{"formula": "Cs3NaHg2F8", "sg": "P-3m1", "xc": "r²SCAN", "first-neighbor distance r(Hg–F) [Å]": 2.08, "first-neighbor distance r(Na–F) [Å]": 2.30, "first-neighbor distance r(Cs–F) [Å]": 2.82}
{"formula": "AgCdAlF6", "sg": "P-31c", "xc": "r²SCAN", "first-neighbor distance r(Al–F) [Å]": 1.82, "first-neighbor distance r(Cd–F) [Å]": 2.24, "first-neighbor distance r(Ag–F) [Å]": 2.47}
{"formula": "Rb2Si2O5 (rubidium disilicate)", "sg": "C2/c", "xc": "r²SCAN", "first-neighbor distance r(Si–O) [Å]": 1.57, "first-neighbor distance r(Rb–O) [Å]": 2.74}
{"formula": "Rh2Bi3", "sg": "P63/mmc", "xc": "r²SCAN", "first-neighbor distance r(Rh–Bi) [Å]": 2.76}
{"formula": "LiPb2InO6", "sg": "R3", "xc": "r²SCAN", "first-neighbor distance r(Li–O) [Å]": 2.11, "first-neighbor distance r(In–O) [Å]": 2.12, "first-neighbor distance r(Pb–O) [Å]": 2.14}
{"formula": "Pa2H2SeS2", "sg": "R-3m", "xc": "r2SCAN+rVV10", "first-neighbor distance r(Pa–H) [Å]": 2.25, "first-neighbor distance r(Pa–S) [Å]": 2.72, "first-neighbor distance r(H–Se) [Å]": 2.93}
{"formula": "Zr5GeBi3", "sg": "P63/mcm", "xc": "r²SCAN", "first-neighbor distance r(Zr–Ge) [Å]": 2.74, "shortest Zr–Zr bond length [Å]": 2.98, "first-neighbor distance r(Zr–Bi) [Å]": 3.05}
{"formula": "Nb8W", "sg": "I4/mmm", "xc": "r²SCAN", "first-neighbor distance r(Nb–W) [Å]": 2.81, "shortest Nb–Nb bond length [Å]": 2.85}